## glassy InGaZnO4, 12 O atoms (those within 4 Å of the defect) at interstitial H (charge -1; as H on metal; nearest metals Zn at 1.6 Å, Zn at 1.7 Å, Zn at 3.0 Å, Ga at 3.1 Å and Zn at 3.2 Å)
DFT-r2SCAN results
remark: not checked against measurements; a learned potential made the glass; usually not the lowest form at this charge; without the cell's charged background, about 0.2 eV higher per unit of positive charge
average O 1s XPS binding-energy shift (initial-state approximation, referenced to the same atoms without the defect): -0.15 eV